Compound	Case	Method	Remark	Result
protolytic elimination of HF from MoF6 + CH3CH2OH to form Mo(CH3CH2O)F5 in the gas phase	-	PBE0-D3(BJ)//ωB97X-D3(BJ)	the same calculation in ωB97M-V missed its lab check on transition metals' reaction enthalpies	ΔH_rxn at 298 K -40.4 kJ mol⁻¹
gaseous AsH(NEt2)2	name: bis(diethylamino)arsine	ωB97M-V//ωB97X-D3(BJ)	-	energy of the relaxed cation relative to the cation at the neutral geometry -0.49 eV
P_In near the Al2O3/In-terminated InP(001) interface	8.6 Å into the InP from interface 2, the lower cation-terminated (001) face of InP against Al2O3, at a site bonded to 4 P	DFT-HSE06	one site in one model	net spin magnetic moment in charge state +1 1 Bohr magnetons; d(P–P), shortest bond of the P atom, q = +1 2.270 angstrom; partial charge of the phosphorus atom from intrinsic atomic orbitals, charge state +1 0.29 e; maximum Hirshfeld spin moment on a single atom (P), charge state +1 0.32 Bohr magnetons
Ru(acac)2(CO)2 adsorbed on Al/Ru-terminated RuAl(110)	acac: acetylacetonate	detailed balance with unit sticking on r2SCAN+rVV10//rev-vdW-DF2	the same calculation in rev-vdW-DF2 missed its lab check on binding energies; the slab's lower magnetic state isn't used	log₁₀ of the desorption rate coefficient in s⁻¹ at 200 °C -17.9; log₁₀ of the desorption rate coefficient in s⁻¹ at 300 °C -10.9; log₁₀ of the desorption rate coefficient in s⁻¹ at 400 °C -6.0